DFT results

r²SCAN ΔSCF on r²SCAN+rVV10 geometries predicts that a surface O atom (bonded to 2 H and 2 La; donating an H bond to F, donating an H bond to O; 0.1 Å above the adsorbate-free surface's top heavy atom) beside reacted HF (split into F (on La) and H (on O)) on hydroxylated hexagonal La2O3(0001), with 10.0 OH per nm² (coverage 0.83 per nm²) (remark: its lab check passed, but had no case like this; one of several forms of this termination; the surface is metastable, as it has a lower form; the substrate's O line converged slowly; other products may be lower) has an O 1s BE shift from the substrate line (initial-state part only) of 2.25 eV. r²SCAN ΔSCF on r²SCAN+rVV10 geometries predicts that an O atom (in C10H24N3O3W; bonded to 2 O) of the adsorbed product of the step O-W(NtBu)2(NMe2)* + O3 → O-W(NtBu)2(NMeCH2-OOOH)* (earlier: W(NtBu)2(NMe2)2 binds at O-H and loses NMe2 as HNMe2) on (101)-oriented α-cristobalite SiO2 with a single-silanol surface concentration of 4.9 × 10¹⁴ cm⁻² (surface coverage 0.61 nm⁻²) (remark: not checked against measurements; the product may have lower forms) has an initial-state part of the O 1s shift (relative to O bonded to 2 O in gaseous O3) of -4.21 eV.